Computed values

1. C<sub>14</sub>H<sub>18</sub>Br<sub>2</sub>At<sub>2</sub>N<sub>2</sub> (P-1): r²SCAN (remark: doubtful) directionally averaged hole effective mass (harmonic mean) 3.573 m_0
2. calcium bismuth iodide (Ca<sub>2</sub>BiI) (P3m1): SCAN (remark: doubtful) directionally averaged hole effective mass (harmonic mean) 0.669 m_0